Calculated properties

[r2SCAN+rVV10] Rb2Cd2PdCl8 (C2/m): valence-band separation E_v1 − E_v2 = 0.09 eV
[r2SCAN+rVV10 shifted to the HSE06 gap] SrLa2Se4 (I-42d): n_∞ = 2.69, ε_∞ = 7.23, optical constant n at 589 nm = 2.93, static electronic birefringence = 0.006, refractive-index anisotropy at 589 nm = 0.003, direct-transition absorption onset at α = 1 × 10⁴ cm⁻¹ = 2.85 eV
[r2SCAN+rVV10] NaBC6H3F5 (P21): m_h* (DOS) = 6.4 m₀, effective density of states for holes at T = 300 K = 4e+20 per cm³, valence-band separation E_v1 − E_v2 = 0.00 eV
[r2SCAN] WNi5Ir6 (Immm): plasma energy = 4.15 eV, Fermi-surface rms average of v_F = 3.20 ×10⁵ m/s, figure of merit ρ_0λ = 9.92 ×10⁻¹⁶ Ω m², lowest free-carrier plasma energy = 3.83 eV, maximum plasma energy ħω_p = 4.47 eV, product of bulk resistivity and mean free path (ρ_0λ) along the optimal axis = 8.52 ×10⁻¹⁶ Ω m²
[r2SCAN] Mn2ZnGa (P4/mmm): net magnetic moment μ = 0.00 μB per atom
[r2SCAN] Sc6Si2Se3S (C2/m): absorption cross section per particle volume (C_abs/V) for a small sphere immersed in water, 400 to 700 nm = 19 μm²/μm³, absorption cross section per particle volume (C_abs/V) for a small sphere immersed in water, 700 to 1350 nm = 8.6 μm²/μm³
[r2SCAN+rVV10] C16H15NO3S2 (P-1): occupation n_2p per N atom = 3.7, normalized first moment of the occupied N 2p projected density of states about the VBM = -5.98 eV, occupation n_3p per S atom = 2.6, normalized first moment of the occupied S 3p projected density of states about the VBM = -5.07 eV
[r2SCAN] SnSbF5 (Cc): occupation n_5s per Sn atom = 1.7, normalized first moment of the occupied Sn 5s projected density of states about the VBM = -2.90 eV, occupation n_5p per Sn atom = 0.8, normalized first moment of the occupied Sn 5p projected density of states about the VBM = -3.25 eV, occupation n_5s per Sb atom = 1.7, normalized first moment of the occupied Sb 5s projected density of states about the VBM = -5.59 eV
[r2SCAN] LaMgSn6 (P4/mmm): occupation n_5d per La atom = 2.4, mean energy of the filled lanthanum 5d states measured from the Fermi level = -2.76 eV, occupation n_4f per La atom = 0.2, mean energy of the filled lanthanum 4f states measured from the Fermi level = -1.37 eV, occupation n_5s per Sn atom = 1.6, mean energy of the filled tin 5s states measured from the Fermi level = -6.89 eV
[r2SCAN] Y2Ir4ZnSi3 (P-4m2): electric field gradient V_zz at Y = 3.61 ×10²¹ V/m², EFG asymmetry (Y) = 0.17
[r2SCAN] Y2Rh2Sn (C2/c): modulus of rigidity (G) = 33.5 GPa, modulus of elasticity = 91.1 GPa, Poisson's coefficient ν = 0.36, density = 7.83 g/cm3, bulk modulus B = 109 GPa, universal anisotropy index A^U = 0.46
[r2SCAN] Mn3Ru (Immm): electric field gradient V_zz at Ru = 2.40 ×10²¹ V/m², EFG asymmetry (Ru) = 0.13, Ru quadrupolar coupling constant C_Q (absolute value) = 26.7 MHz, highest-frequency Ru NQR line = 7.97 MHz
[r2SCAN] Ni2Pt2Cu (Immm): modulus of rigidity (G) = 78.5 GPa, modulus of elasticity = 211 GPa, Poisson's coefficient ν = 0.34, density = 14.8 g/cm3, bulk modulus B = 219 GPa, universal anisotropy index A^U = 1.0
[r2SCAN] Ba2MgPt2In3 (Cm): ⟨V_Bader⟩(Ba) = 28.3 Å^3, ⟨V_Bader⟩(Mg) = 10.4 Å^3, ⟨V_Bader⟩(Pt) = 31.9 Å^3, ⟨V_Bader⟩(In) = 27.8 Å^3
[r2SCAN+rVV10] C14H20N6O8S2Zn (P-1): valence-band separation E_v1 − E_v2 = 0.08 eV
[r2SCAN+rVV10] K2U2Se5 (Cmce): V/N = 27.7 Å³ per atom
[r2SCAN] IrCu5Zn6 (Cmmm): electronic DOS at the Fermi energy = 0.32 per eV per atom
[r2SCAN+rVV10] Sr2ZnAsP (Cmc21): occupation n_3p per P atom = 4.8, normalized first moment of the occupied P 3p projected density of states about the VBM = -1.66 eV
[r2SCAN] Rh2SbTe (P-6m2): real part of the dielectric function at 633 nm = -5.2, optical dielectric constant (imaginary part, 633 nm) = 12
[r2SCAN] SrAg2V4O12 (P4/nbm): electric field gradient V_zz at V = -5.02 ×10²¹ V/m², EFG asymmetry (V) = 0.33, V quadrupolar coupling constant C_Q (absolute value) = 6.31 MHz, highest-frequency V NQR line = 1.34 MHz
[r2SCAN + spin-orbit coupling] V2Pd9Pt (P4/mmm): magnetic anisotropy constant K = 0.22 MJ/m³, magnetocrystalline anisotropy (MCA) = 0.12 meV per magnetic atom
[r2SCAN] HfZrCTe (R3m): ⟨V_Bader⟩(Hf) = 13.2 Å^3, ⟨V_Bader⟩(Zr) = 14.4 Å^3, ⟨V_Bader⟩(C) = 15.5 Å^3, ⟨V_Bader⟩(Te) = 28.3 Å^3
[r2SCAN] YZrAl4 (F-43m): ΔE_f = -0.57 eV/atom
[r2SCAN+rVV10] HgBi2 (P-3m1): single-crystal elastic constant C11 = 54.4 GPa, single-crystal elastic constant C12 = 12.3 GPa, single-crystal elastic constant C13 = 23.1 GPa, single-crystal elastic constant C33 = 27.7 GPa, single-crystal elastic constant C44 = 16.2 GPa, single-crystal elastic constant C14 = -11.7 GPa